First-principles data

Formula  Space group  Case  Method  Magnetic moment [μB/atom]
orthorhombic ZrCrGe2  Immm  -  DFT-PBE  0.04
LiSrTiH6  F-43m  -3% uniaxial strain along [111]  DFT-PBEsol  0.11
tetragonal MnCuCd2  P4/mmm  constrained to the MnCuZn2 lattice  DFT-PBE  0.65
hexagonal YFe5  P6/mmm  -3% (0001) biaxial strain, out-of-plane dimension fixed  DFT-PBE  1.45